Simulation summary

Ag at the Si position (AgSi) in beta-Si3N4 (μ_tot(q = -2) = 1 μB, μ_tot(q = -3) = 0 μB) was studied in r2SCAN meta-GGA (remark: this method missed its lab check), where its transition level above valence band (-2/-3) equals 2.72 eV and its transition level below conduction band (-2/-3) equals 2.27 eV. Within optB88-vdW//rev-vdW-DF2, the reaction AlH2(N(CH3)3)* → AlH2* + N(CH3)3* on Al-terminated θ-CuAl2(001) (remark: this method puts whole depositions too far uphill) is found to have a reaction energy (each species adsorbed separately) of 0.04 eV. Within DFT-LDA, rock-salt MgO with 2 Be for Mg in 16 formula units (one quasi-random cell, (001) film at +2% biaxial strain, space group P1, pseudocubic axes a ≤ b, single domain at 0 K and fixed strain) (remark: not checked against measurements; r2SCAN+rVV10 misses the rise in permittivity seen in real (Be,Mg)O films) is found to have a permittivity between fields of ±1 MV/cm (normal to the film) of 8.50, a polarization induced by 1 MV/cm (normal to the film) of 0.66 μC/cm² and an energy density stored at 1 MV/cm (normal to the film) of 0.33 J/cm³. Within PBE0-D4//rev-vdW-DF2, solid Ru(C5H5)(CO)2I (molecular crystal, space group P21/c, 4 formula units per primitive cell, an ordered model of a disordered crystal) (remark: the same calculation in rev-vdW-DF2 missed its lab check on differences between like compounds; melting and decomposition are ignored; this method overstates metal-organics' vapor pressures, on average over tenfold) is found to have a log10 of the vapor pressure in Pa (25 °C) of -0.9, a log10 of the vapor pressure in Pa (50 °C) of 0.3, a log10 of the vapor pressure in Pa (100 °C) of 2.4, a log10 of the vapor pressure in Pa (150 °C) of 3.9 and a sublimation temperature at a vapor pressure of 1 Torr of 366 K. Pt8Al21 (space group I41/a) was studied in optB88-vdW//rev-vdW-DF2 (remark: not checked against measurements), where its harmonic free energy of formation at 200 °C equals -0.763 eV/atom, its harmonic free energy of formation at 300 °C equals -0.760 eV/atom and its harmonic free energy of formation at 400 °C equals -0.756 eV/atom. Within transition-state theory on r²SCAN+rVV10 (no better than guessing on published processes), the initial uptake of tetrakis(ethylmethylamido)hafnium after the inhibitor bis(dimethylamino)dimethylsilane (100 Pa; a layer with a one-molecule gap in each cell wherever it stays) on bare Cu(111) vs. a-SiO2 (4.1 OH/nm²) (p_precursor = 10 Pa) (remark: this method missed its lab check on sticking probabilities; first steps on ideal surfaces, not a film's selectivity; one patch of a glass that a learned potential made; the slab has a lower form; this approach missed its lab check on selectivity; uptake on Cu(111) may be too high; uptake on SiO2 may be too high) is found to have a log10 of the uptake rate on Cu(111) over that on SiO2 (150 °C) of 0.6, a log10 of the uptake rate on Cu(111) over that on SiO2 (250 °C) of 1.8 and a log10 of the uptake rate on Cu(111) over that on SiO2 (350 °C) of 2.6. Within RPBE//rev-vdW-DF2, CH3CHCH2* → CH3CHCH* + H* on C49 TiSi2(021) (Si-terminated, a < c < b setting) (remark: the barrier may be too low, as DFT didn't follow the whole path) is found to have an activation barrier from the adsorbed reactant of 1.02 eV and an energy of the transition state relative to the gas-phase reactant of 0.73 eV. Cl substituting for Al at the metastable form of the coincidence interface of Al3Sc(111) with N-terminated wurtzite AlN(000-1) (one solute atom per 1.16 nm², with AlN strained 3.2% and 3.2% to fit a 4:13 surface-cell match at 13.9° rotation) was studied in r2SCAN meta-GGA (remark: not checked against measurements; an idealized interface, with no sites tried inside the AlN; the clean interface may be only metastable; the solute relaxes over 1 Å off that site), where its segregation energy from a substitutional site in bulk Al3Sc (negative if bound) (most stable site) equals -2.52 eV. Rh/Rh(111), single adatom at a B-type step with alternating Rh and Al edge atoms was studied in transition-state theory on r²SCAN+rVV10 with PBEsol's prefactor (remark: this method missed its lab check on barriers; the adatom is metastable, as it's lower once it enters or rearranges the surface; the slab's magnetism may be an artefact; the added element's arrangement is assumed; the prefactor is assumed, and may be tenfold off; only a scale, as the barrier is under 3 kT), where its rate per path of descending the step by exchange (250 °C) equals 1.3e+11 s⁻¹ and its rate per path of descending the step by exchange (400 °C) equals 2.4e+11 s⁻¹. an unsupported 6-cation-layer ZrO2 (-111) slab cleaved from the monoclinic P21/c phase (bare, doped with 1 Ti for Zr per 44 Å² cell, dopants in the second cation layer) was studied in r²SCAN+rVV10 (remark: not checked against measurements; the k-mesh can miss a band edge), where its ionisation energy (face near the dopants) equals 6.82 eV, its ionisation energy (far face) equals 6.79 eV, its electron affinity (face near the dopants) equals 3.65 eV, its electron affinity (far face) equals 3.62 eV and its calculated band gap (counting any surface states) equals 3.17 eV. Within r²SCAN with HSE06 band edges, Pt at an interstitial site (Pt_{i}) in C (space group Fd-3m) (remark: a lower state may be missing; not converged with the cell's size) is found to have a zero phonon line (electron capture at charge +1) of 3.27 eV, a relaxation energy (electron capture at charge +1) of 0.16 eV, a mean phonon energy (electron capture at charge +1) of 92 meV, a lower bound on the Huang Rhys factor (electron capture at charge +1) of 1.7, a classical barrier to nonradiative capture (electron capture at charge +1) of 15.55 eV and an emission width at 300 K (electron capture at charge +1) of 0.29 eV. Within LAK on r²SCAN geometries, an In atom (neighbours O at 2.04, 2.17, 2.25 and 2.40 Å; nearest metal Zn at 3.09 Å; 1.6 Å from the defect) with the most spin in its sphere at an O vacancy (charge +1; the missing O was bonded to 2 In and 1 Ga; nearest metals In at 1.6 Å, In at 2.3 Å, Ga at 2.8 Å, Zn at 3.3 Å and Ga at 3.4 Å) in amorphous indium gallium zinc oxide with an atomic ratio of In:Ga:Zn = 1:3:2 (remark: a learned potential made the glass; this form is never the stable one in HSE06) is found to have a net s spin on the atom (in its PAW sphere) of 0.148 electrons, a net p spin on the atom (in its PAW sphere) of 0.099 electrons and a net d spin on the atom (in its PAW sphere) of -0.001 electrons.